clean Pd(111), surface Pd atom (bonded to H and 9 Pd, and to B of the adsorbate; 0.1 Å above the adsorbate-free surface's top heavy atom; one of 2 alike) beside reacted B2H6 (split into B2H5 (on Pd) and H (on Pd)), surface coverage 0.95 nm⁻²
functional: RPBE ΔSCF on r2SCAN+rVV10 geometries
remark: its lab check passed, but had no case like this; other products may be lower
Pd 3d5/2 core-level binding energy relative to EF (calibrated against one experimental peak): 335.60 eV
Pd 3d5/2 BE shift from the substrate signal: 0.52 eV